Calculated properties

When Ca2NiWO6 in #87 is calculated with PBE, the magnetic moment per atom is 0.20 μB/atom.
We ran r²SCAN on MnSnSe3 in #146 (uniaxial strain ∥ [0001]: -2%) and found that its magnetic moment per atom is 0.75 μB/atom.
We ran PBEsol on Na2Mn2AsBi in P4mm and found that its magnetic moment per atom is 1.26 μB/atom.
When RhCu in #187 is calculated with LDA, the magnetic moment per atom is 0.00 μB/atom.
We ran PBEsol on CuAu-I-type MnNi (at 9 GPa) and found that its magnetic moment per atom is 0.00 μB/atom.
When Ba2LaFe3O9 in #164 (uniaxial strain ∥ [11-20]: +1%) is calculated with LDA, the magnetic moment per atom is 0.63 μB/atom.
We ran PBEsol on MnFeCo2 in Imm2 (+1.2% biaxial strain in the (001) plane) and found that its magnetic moment per atom is 2.19 μB/atom.
When TiNb2TaO8 in #6 (+2.4% (010) biaxial strain) is calculated with PBE (remark: doubtful), the magnetic moment per atom is 0.01 μB/atom.